When BeCaKBr5 in C2/c is calculated with r2SCAN+rVV10 shifted to the HSE06 gap, the refractive index n for 589 nm light polarised nearly normal to the b–c plane is 1.75, the refractive index (589 nm, 4° from c) is 1.77 and the n (E ∥ b, λ = 589 nm) is 1.77.
We ran r2SCAN shifted to the HSE06 gap on Hf2CuLaN4 in Cmcm and found that its n_a(589 nm) is 3.37, its n (E ∥ b, λ = 589 nm) is 3.01 and its n_c(589 nm) is 3.28.
When C8H8Br2CoN4 in I4_122 is calculated with r2SCAN+rVV10 shifted to the HSE06 gap, the ordinary-ray index of refraction at a wavelength of 589 nm is 1.81 and the n_c(589 nm) is 1.80.
When YPmK2S4 in P2/m is calculated with r2SCAN+rVV10 shifted to the HSE06 gap, the RI (λ = 589 nm, ⊥ ab plane) is 2.17, the n (E ∥ b, λ = 589 nm) is 2.31 and the n_a(589 nm) is 2.31.
We ran r2SCAN+rVV10 shifted to the HSE06 gap on CeLi2Rb2S4 in C2/m and found that its refractive index (589 nm, 9° from c) is 2.17, its refractive index n for 589 nm light polarised nearly normal to the b–c plane is 2.38 and its n (E ∥ b, λ = 589 nm) is 2.39.
When AlNa3S3 in P2_1/c is calculated with r2SCAN shifted to the HSE06 gap, the refractive index at 589 nm in a direction 36° from the a axis is 1.95, the refractive index (589 nm, 45° from c) is 1.99 and the n (E ∥ b, λ = 589 nm) is 1.99.
We ran r2SCAN+rVV10 shifted to the HSE06 gap on C2H5ClN6PbS in P2_1/c and found that its refractive index at 589 nm approximately along c* is 1.97, its refractive index at 589 nm in a direction 5° from the a axis is 2.05 and its n (E ∥ b, λ = 589 nm) is 2.08.
When C20H34N4O18U2 in P-1 is calculated with r2SCAN+rVV10 shifted to the HSE06 gap, the refractive index at 589 nm in a direction 41° from the b axis is 1.66, the refractive index at 589 nm in a direction 41° from the a axis is 1.68 and the refractive index (589 nm, 47° from c) is 1.69.
We ran r2SCAN+U+rVV10 shifted to the HSE06 gap on MnCaK2Br6 in R-3 and found that its ordinary-ray index of refraction at a wavelength of 589 nm is 1.80 and its n_c(589 nm) is 1.79.
When FeNiO3 in R3 is calculated with r2SCAN+U shifted to the HSE06 gap, the ordinary-ray index of refraction at a wavelength of 589 nm is 3.29 and the n_c(589 nm) is 3.64.
We ran r2SCAN+U shifted to the HSE06 gap on VRaF6 in C2/m and found that its refractive index at 589 nm in a direction 31° from the a axis is 1.61, its n (E ∥ b, λ = 589 nm) is 1.62 and its refractive index (589 nm, 44° from c) is 1.64.
When MnZn2O4 in P4_322 is calculated with r2SCAN+U shifted to the HSE06 gap, the ordinary-ray index of refraction at a wavelength of 589 nm is 2.35 and the n_c(589 nm) is 2.33.
We ran r2SCAN shifted to the HSE06 gap on WTl6O12 in R-3 and found that its ordinary-ray index of refraction at a wavelength of 589 nm is 2.83 and its n_c(589 nm) is 2.76.
When AcHgRb2F8 in P-1 is calculated with r2SCAN shifted to the HSE06 gap, the refractive index at 589 nm in a direction 43° from the b axis is 1.51, the refractive index (589 nm, 29° from c) is 1.75 and the refractive index at 589 nm in a direction 42° from the a axis is 1.78.
We ran r2SCAN+rVV10 shifted to the HSE06 gap on Cs2AsBr5 in I4mm and found that its ordinary-ray index of refraction at a wavelength of 589 nm is 2.14 and its n_c(589 nm) is 1.87.
When Zn2MgP2 in P-3m1 is calculated with r2SCAN shifted to the HSE06 gap, the ordinary-ray index of refraction at a wavelength of 589 nm is 3.55 and the n_c(589 nm) is 3.59.
We ran r2SCAN shifted to the HSE06 gap on KGeH2F8 in P-1 and found that its refractive index at 589 nm in a direction 51° from the a axis is 1.38, its refractive index at 589 nm in a direction 42° from the a axis is 1.41 and its refractive index at 589 nm in a direction 35° from the b axis is 1.76.
We ran r2SCAN+rVV10 shifted to the HSE06 gap on AuAgCl6 in C2/m and found that its n (E ∥ b, λ = 589 nm) is 2.14, its RI (λ = 589 nm, ⊥ ab plane) is 2.22 and its n_a(589 nm) is 3.35.
We ran r2SCAN+U shifted to the HSE06 gap on RuNi2CaO6 in R3 and found that its ordinary-ray index of refraction at a wavelength of 589 nm is 2.17 and its n_c(589 nm) is 1.69.
We ran r2SCAN+rVV10 shifted to the HSE06 gap on ordered W0.25Mo0.75Se0.5S1.5 in P-6m2 and found that its ordinary-ray index of refraction at a wavelength of 589 nm is 4.69 and its n_c(589 nm) is 3.26.
When Al3Ba3As5 in R-3c is calculated with r2SCAN+rVV10 shifted to the HSE06 gap, the ordinary-ray index of refraction at a wavelength of 589 nm is 3.44 and the n_c(589 nm) is 3.43.
When C15H11Br2N3Zn in C2/c is calculated with r2SCAN+rVV10 shifted to the HSE06 gap, the refractive index (589 nm, 56° from c) is 1.65, the n (E ∥ b, λ = 589 nm) is 2.09 and the refractive index at 589 nm in a direction 18° from the a axis is 2.15.
We ran r2SCAN shifted to the HSE06 gap on BaSi(AsO4)2 in C2/m and found that its refractive index at 589 nm in a direction 7° from the a axis is 1.72, its n (E ∥ b, λ = 589 nm) is 1.73 and its refractive index at 589 nm approximately along c* is 1.77.
When Sr3UO6 (tristrontium uranate) in P2_1/c is calculated with r2SCAN shifted to the HSE06 gap + spin-orbit coupling, the refractive index (589 nm, 19° from c) is 1.91, the n (E ∥ b, λ = 589 nm) is 1.93 and the refractive index at 589 nm in a direction 15° from the a axis is 1.94.
When PuCsHCl6 in P1 is calculated with r2SCAN+rVV10 shifted to the HSE06 gap, the refractive index at 589 nm in a direction 48° from the b axis is 1.69, the refractive index at 589 nm in a direction 39° from the a axis is 1.78 and the refractive index (589 nm, 33° from c) is 1.80.
We ran r2SCAN+rVV10 shifted to the HSE06 gap on KBr·H2O in Pmma and found that its n_a(589 nm) is 1.52, its n (E ∥ b, λ = 589 nm) is 1.57 and its n_c(589 nm) is 1.56.
When C6H12CaO12Zn in C2/c is calculated with r2SCAN+rVV10 shifted to the HSE06 gap, the refractive index at 589 nm in a direction 3° from the a axis is 1.51, the n (E ∥ b, λ = 589 nm) is 1.62 and the refractive index at 589 nm approximately along c* is 1.68.
We ran r2SCAN shifted to the HSE06 gap on MnZn2S3 in Cc and found that its refractive index at 589 nm in a direction 9° from the a axis is 2.39, its refractive index at 589 nm in a direction 4° from the b axis is 2.40 and its refractive index at 589 nm approximately along c* is 2.41.
When AgCO3 in C2/c is calculated with r2SCAN shifted to the HSE06 gap, the refractive index at 589 nm in a direction 48° from the a axis is 2.92, the refractive index (589 nm, 14° from c) is 2.48 and the n (E ∥ b, λ = 589 nm) is 5.85.
We ran r2SCAN+U shifted to the HSE06 gap on Ti2SnP3O12 in R-3c and found that its ordinary-ray index of refraction at a wavelength of 589 nm is 1.96 and its n_c(589 nm) is 1.73.
When NbTl2OCl5 in I4mm is calculated with r2SCAN+rVV10 shifted to the HSE06 gap, the ordinary-ray index of refraction at a wavelength of 589 nm is 2.15 and the n_c(589 nm) is 2.10.
When ScAuBaTe2Se in Cmcm is calculated with r2SCAN+rVV10 shifted to the HSE06 gap, the n_a(589 nm) is 3.57, the n (E ∥ b, λ = 589 nm) is 3.47 and the n_c(589 nm) is 3.77.